Q: What does TASK give for an O vacancy with added N near the interface of amorphous Al2O3 on amorphous InGaZnO4 (1.4 Å into the amorphous Al2O3 from interface 2) (remark: one site in one model; a metastable level in HSE06; the glass itself may hold the carrier; the same calculation in HSE06 missed its lab check)?
A: The +2/+1 trap level above the valence band edge of amorphous InGaZnO₄ is 0.18 eV.

Q: What does TASK give for N-decorated O vacancy near the interface of amorphous SiO₂ on amorphous InGaZnO₄ (in the amorphous InGaZnO₄, 1.3 Å away from interface 1) (remark: one site in one model; the same calculation in HSE06 missed its lab check)?
A: The 0/-1 trap level above the valence band edge of amorphous InGaZnO₄ is 1.32 eV.